| crystal | space group | functional | result |
|---|---|---|---|
| SrZrV2O8 | C2/m | HSE06 | calculated E_g (direct) 4.58 eV; calculated band gap including spin-orbit coupling 4.49 eV |
| NbCrGe | P-62m | r2SCAN | crystallographic density D_x 7.75 g cm⁻³ |
| LaMgPdCu | R3m | r2SCAN | CIE 1976 lightness 78; a* 5; color parameter b* 11; chroma C* 12 |
| Tm2Rh3Ge5 | C2/c | r2SCAN | elastic stiffness constant C11 161 GPa; elastic stiffness constant C12 139 GPa; elastic stiffness constant C13 127 GPa; elastic stiffness constant C22 212 GPa; elastic stiffness constant C23 108 GPa; elastic stiffness constant C33 159 GPa |